Calculated properties

compound & symmetry & theory & result \\
\hline
La$_5$As$_2$O$_{10}$Cl & C2/m & r2SCAN shifted to the HSE06 gap & direct absorption onset at α = 1 μm⁻¹ 4.64 eV; computed absorption threshold measured from the band-gap energy 0.10 eV; direct absorption onset at α = 10 μm⁻¹ 5.10 eV; linear absorption coefficient (direct transitions, 589 nm) 0.00 per μm; η$_{max}$ of an ideal 0.5 μm thick solar cell (direct transitions only) 0.0 % \\
BiTiS2 & P2/c & r2SCAN & lightness (L*) 72; a* coordinate in CIELAB color space -3; CIE 1976 b* coordinate 2; chroma (C*$_{ab}$) 4 \\